At the HSE06 hybrid DFT level, a neutral lithium monovacancy (8-fold site) in Li4RuH6 (No. 167) (44-atom cell, from the pure elements) (remark: doubtful: the cell's symmetry or starting geometry may have kept it from a lower structure) shows an E_form of 3.27 eV.

At the r2SCAN meta-GGA level, a neutral sulfur monovacancy (next to 1 Al, 2 Cd and 1 Cu) in CuCdAlS3 (No. 8) (36-atom cell, from the pure elements) shows an E_form of 2.92 eV.

According to DFT (PBEsol), a neutral native oxygen interstitial in Sr4TiCoO8 (No. 65) (28-atom cell, from the pure elements) has an E_form of 0.66 eV.

At the r2SCAN+rVV10 level, a neutral niobium monovacancy in NbPd6Zn (No. 123) (32-atom cell, from the pure elements) shows an E_form of 3.82 eV.

According to DFT-LDA, a neutral magnesium monovacancy in MgCdZn2O4 (No. 10) (32-atom cell, from the pure elements) (remark: doubtful: it includes the strain energy of another functional's geometry) has an E_form of 6.06 eV.

According to DFT (PBEsol), a neutral palladium monovacancy (5-fold site) in La2Pd3InSn4 (No. 115) (30-atom cell, from the pure elements) has an E_form of 1.18 eV.

At the SOGGA level, neutral copper on the ruthenium site in RuCu3Zn4 (No. 123) (32-atom cell, from the pure elements) (remark: doubtful: it includes the strain energy of another functional's geometry) shows an E_form of -0.01 eV.

At the HSE06 hybrid DFT level, a neutral chromium monovacancy in Ta5Cr (No. 65) (24-atom cell, Ta-rich) (remark: doubtful: it includes the strain energy of another functional's geometry) shows an E_form of 2.76 eV.

At the DFT (PBEsol) level, a neutral Al-on-Ni antisite (site 1 of 3) in CoNi3Al2 (P4mm) (24-atom cell, from the pure elements) shows an E_form of -0.31 eV.

According to SCAN+rVV10, neutral chromium on the arsenic site in chromium diarsenide (No. 34) (36-atom cell, As-rich) (remark: doubtful: it includes the strain energy of another functional's geometry) has an E_form of 4.13 eV.

At the rev-vdW-DF2 level, neutral bismuth on the selenium site (next to 6 Sb) in BiSb5Se3Te6 (No. 156) (45-atom cell, from the pure elements) shows an E_form of 1.57 eV.

According to r2SCAN+SOC, a neutral Y vacancy in YRuIn3 (Pm-3m) (30-atom cell, from the pure elements) (remark: doubtful: it includes the strain energy of another functional's geometry) has an E_form of 2.01 eV.

At the PET-OMat-S (machine-learned potential) level, a neutral germanium monovacancy (next to 1 Ge and 3 Si) in Ge4Si3C3 (No. 8) (30-atom cell, from the pure elements) (remark: doubtful: the cell's symmetry or starting geometry may have kept it from a lower structure) shows an E_form of -0.77 eV.

According to r2SCAN meta-GGA, a neutral native polonium interstitial in nickel polonide (No. 194) (32-atom cell, Ni-rich) has an E_form of 4.65 eV.

According to r2SCAN meta-GGA, a neutral scandium monovacancy (site 3 of 6) in YSc6GaN8 (No. 25) (32-atom cell, from the pure elements) has an E_form of 9.54 eV.

According to r2SCAN meta-GGA, a neutral germanium monovacancy (next to 3 S and 3 Te) in Sn2Ge2STe3 (No. 160) (32-atom cell, from the pure elements) has an E_form of 0.14 eV.